CH3C(C)C(CH3)O* → CH3C(C)C(CH2)O* + H* on Ru(0001) by rev-vdW-DF2 (remark: this method missed its lab check) => activation barrier relative to the adsorbed reactant 0.55 eV
CHCC* → CCC* + H* on Ni(111) by r2SCAN+rVV10//rev-vdW-DF2 (remark: the same calculation in rev-vdW-DF2 missed its lab check) => activation barrier relative to the adsorbed reactant 1.14 eV
CH3NHCH2CH2(ads) → CH3NHCH2CH(ads) + H(ads) on NiSi(111) with mixed Ni/Si termination by r2SCAN+rVV10//rev-vdW-DF2 (remark: the same calculation in rev-vdW-DF2 missed its lab check) => activation barrier relative to the adsorbed reactant 1.60 eV
reaction AlH3(N(CH3)3)* → AlH3* + N(CH3)3* on Al/Ni-terminated NiAl(110) precovered with 2.4 acac per nm², 1.64 nm² cell, acac: acetylacetonate by r2SCAN+rVV10//rev-vdW-DF2 (remark: the same calculation in rev-vdW-DF2 missed its lab check on clean surfaces' barriers) => activation barrier relative to the adsorbed reactant 0.61 eV, apparent activation energy relative to the gas-phase reactant -1.57 eV